DFT (r2SCAN) run on rutile GeO2 (space group P42/mnm), interstitial Ag (remark: may include the filling of a band) finished: binding energy of one added Ag atom = -7.94 eV